crystal & space group & case & functional & result \\
\hline
ScPt5P (scandium platinum phosphide) & P4/mmm, tetragonal & neutral platinum-on-scandium antisite defect (Pt_Sc), cell size N_atoms = 28 & r2SCAN+SOC & average DOS within approximately ±0.4 eV of the Fermi level 0.412 states/eV per atom \\
Au5Ag4 intermetallic & I4/mmm, tetragonal & copper-for-gold substitution (Cu_Au) (next to 4 Ag and 8 Au), site fraction 1/15 & vdW-DF3-opt2 & average DOS within approximately ±0.4 eV of the Fermi level 0.282 states/eV per atom \\
Ba5V5O14 (barium vanadium oxide) & P-3m1, trigonal & chromium-for-vanadium substitution (Cr_V) (site 2 of 3), site fraction 1/5 & PBEsol+U & average DOS within approximately ±0.4 eV of the Fermi level 0.254 states/eV per atom; spin polarization around the Fermi energy 99.61 %; total spin magnetic moment of the cell 8.004 μB; highest spin moment of any atom 3.004 μB \\
Nb5Si2P & Fmmm, orthorhombic & - & HSE06 & average DOS within approximately ±0.4 eV of the Fermi level 0.415 states/eV per atom \\
Mg2La2Sb2N & I4/mmm, tetragonal & neutral lanthanum interstitial (La_i), cell size N_atoms = 35 & PBEsol & average DOS within approximately ±0.4 eV of the Fermi level 0.418 states/eV per atom \\
La3TiAl2O9 (lanthanum titanium aluminum oxide) & Cmmm, orthorhombic & neutral vacancy on the oxygen sublattice (V_O) (site 3 of 4), cell size N_atoms = 30 & r²SCAN & average DOS within approximately ±0.4 eV of the Fermi level 0.167 states/eV per atom; spin polarization around the Fermi energy 68.47 %; total spin magnetic moment of the cell 1.997 μB; highest spin moment of any atom 0.610 μB \\
Sc2S (scandium sulfide) & P6_3mc, hexagonal & neutral nitrogen interstitial defect (N_i), cell size N_atoms = 24 & LDA & average DOS within approximately ±0.4 eV of the Fermi level 0.814 states/eV per atom \\
W3Ti5Si8 (tungsten titanium silicide) & Pmm2, orthorhombic & neutral vacancy on the silicon sublattice (V_Si) (site 2 of 4), cell size N_atoms = 32 & PBEsol & average DOS within approximately ±0.4 eV of the Fermi level 0.634 states/eV per atom \\
β-Cr2N & - & copper-for-chromium substitution (Cu_Cr), site fraction 1/18 & LDA & average DOS within approximately ±0.4 eV of the Fermi level 1.018 states/eV per atom \\
Sc2HfP2 (scandium hafnium phosphide) & P4/mbm, tetragonal & tellurium-for-phosphorus substitution (Te_P), site fraction 1/16 & TASK & average DOS within approximately ±0.4 eV of the Fermi level 0.597 states/eV per atom \\
Cr3Si-type Ta3Pt & - & copper-for-platinum substitution (Cu_Pt), site fraction 1/8 & r2SCAN+SOC & average DOS within approximately ±0.4 eV of the Fermi level 0.866 states/eV per atom \\
LaIrRhAs2 (lanthanum iridium rhodium arsenide) & Cmme, orthorhombic & phosphorus-for-arsenic substitution (P_As) (4-fold site), site fraction 1/12 & MS1 & average DOS within approximately ±0.4 eV of the Fermi level 0.558 states/eV per atom \\
ZrNi4Cu intermetallic & F-43m, cubic & - & r²SCAN & average DOS within approximately ±0.4 eV of the Fermi level 0.656 states/eV per atom \\
Y8CP3S4 & R-3m, rhombohedral & neutral vacancy on the yttrium sublattice (V_Y) (next to 3 P and 3 S), cell size N_atoms = 32 & PBEsol & average DOS within approximately ±0.4 eV of the Fermi level 0.184 states/eV per atom \\
Ti6WIr5 intermetallic & Cmmm, orthorhombic & - & LDA & average DOS within approximately ±0.4 eV of the Fermi level 0.893 states/eV per atom \\
AgPd5Al9 intermetallic & R3, rhombohedral & - & PBEsol & average DOS within approximately ±0.4 eV of the Fermi level 0.221 states/eV per atom; ΔH_mix relative to Ag2Al3 (P-3m1) and Pd2Al3 (P-3m1) -18.32 meV per atom \\